Simulation summary

| crystal | symmetry | theory | remark | result |
|---|---|---|---|---|
| Ca3Au2Sn2 | C2/m | DFT (r2SCAN) | - | color coordinate L* 77; a* -6; CIE 1976 b* coordinate -1; chroma in the CIE L*a*b* colour space 6 |
| C8H4Br6 | C2/c | r2SCAN+rVV10 shifted to the HSE06 gap | - | n (λ = 589 nm, E at 37° to a) 1.91; refractive index for 589 nm light polarised parallel to the b-axis 2.00; refractive index at 50° from [001] at a wavelength of 589 nm 2.02 |
| AgMn2GeTe4 | I-42m | r2SCAN+rVV10 | - | Ag 4d contribution to N(EF) in states per eV per Ag atom 0.008; Mn 3d contribution to N(EF) in states per eV per Mn atom 0.027; Ge 4s contribution to N(EF) in states per eV per Ge atom 0.061; Ge 4p contribution to N(EF) in states per eV per Ge atom 0.003; Te 5s contribution to N(EF) in states per eV per Te atom 0.002; Te 5p contribution to N(EF) in states per eV per Te atom 0.045 |
| CoIr6B3 | P21/m | DFT (r2SCAN) | - | density of electronic states at εF 0.42 per eV per atom |
| Y2SnSi2 | P4/mbm | DFT (r2SCAN) | - | ħω_p 3.46 eV; root mean square (RMS) electron velocity on the Fermi surface 4.86 ×10⁵ m/s; interconnect figure of merit ρλ 22.2 ×10⁻¹⁶ Ω m²; plasma frequency along the direction where it is lowest 3.12 eV; Drude plasma energy (maximum over directions) 3.62 eV; ρ0λ along the best axis 22.2 ×10⁻¹⁶ Ω m² |
| TlCuZrSeS2 | Cmcm | DFT (r2SCAN) | - | ΔHf -1.12 eV per atom |
| Hf3Al | P63/mmc | DFT (r2SCAN) | - | ΔHf -0.24 eV per atom |
| TaCuAl2 | P4/mmm | DFT (r2SCAN) | metallic, and in good metals electrons carry most of the heat | Wiedemann–Franz estimate of κe at room temperature 98 W/(m·K); ratio of bulk modulus to shear modulus 1.58; longitudinal sound velocity 5.82 km/s; shear wave velocity 3.41 km/s; average sound velocity 3.78 km/s; Debye temperature (ΘD) 460 K; minimal lattice thermal conductivity (k_min) 1.2 W/(m·K) |
| RbBaRhF6 | F-43m | DFT (r2SCAN) | - | cell volume per atom 15.6 A^3/atom |
| FeGa2SnO6 | P1 | r2SCAN+U | - | electron effective mass at 6° from the normal to the ab plane 0.26 m0; me* perpendicular to that axis 0.25 m0 |
| RbYVBr6 | P-31c | r2SCAN + SOC | - | local orbital moment on V for spin quantisation along the c axis -0.008 μ_B; m_orb(V) for M ∥ [1 −1 0] -0.008 μ_B |
| Sr2Ni3IrSb4 | P-4m2 | DFT (r2SCAN) | - | density of electronic states at εF 0.66 per eV per atom |